Simulation summary

## ε-FeSi (P213), (001) surface, 6.7 Å film
rev-vdW-DF2 results
remark: doubtful
work function Φ: 4.82 eV

## orthorhombic WMoGe2Si2 (Amm2, No. 38), (010) slab, 9.3-Å-thick slab
r2SCAN+SOC results
work function Φ: 4.33 eV

## WTe2, isolated sheet
DFT-PBE results
work function Φ: 4.44 eV

## orthorhombic ZrTiSi4 (F222, No. 22), (110) slab, 4.3-Å-thick slab
WC results
work function Φ: 3.35 eV

## rhombohedral TaSiC2 (R3m, No. 160), (11-20) slab, 9.6-Å-thick slab
DFT-PBE results
work function Φ: 3.75 eV

## hexagonal LaY (P-6m2, No. 187), (11-20) slab, 10.7-Å-thick slab
DFT (LDA) results
work function Φ: 3.06 eV

## HfC, (001) slab, about 12 Å thick, with titanium in place of the outermost hafnium
DFT-PBE results
work function Φ: 4.84 eV

## orthorhombic ZrTe5 (Cmcm, No. 63), isolated sheet, thickness of 2 layers
DFT-r2SCAN results
work function Φ: 4.44 eV

## cubic Ru (Fm-3m, No. 225), (001) slab, 3.8-Å-thick slab
DFT-PBE results
work function Φ: 4.75 eV
measured: Ru (P63/mmc): work function = 5.44 eV (single crystal, (001) face)

## tetragonal Cu2TlTe2 (I4/mmm, No. 139), (100) slab, 7.8-Å-thick slab
DFT-r2SCAN results
work function Φ: 5.05 eV

## PdAu, (11-20) film, about 8 Å thick
DFT-PBE results
work function Φ: 4.89 eV

## monoclinic AgAl5 (C2/m, No. 12), (100) slab, 14.1-Å-thick slab
DFT-r2SCAN results
work function Φ: 4.06 eV

## trigonal VMoN2 (P-3m1, No. 164), (10-10) slab, 9.7-Å-thick slab
DFT-PBE results
work function Φ: 4.33 eV

## trigonal ZrSeTe (P3m1, No. 156), isolated sheet, thickness of 3 layers
optB86b-vdW results
remark: doubtful
work function Φ: 5.05 eV

## ZrSnSe4 (P2/m), sheet, 3 layers
DFT-r2SCAN results
work function Φ: 6.10 eV

## TaMo3Se8, V substituting for Mo (site 2 of 3) in a sheet, 1 in 9
DFT-PBEsol results
work function Φ: 5.40 eV